DFT results

1. Zr4CN3 (Pm-3m): r2SCAN bulk modulus 256 GPa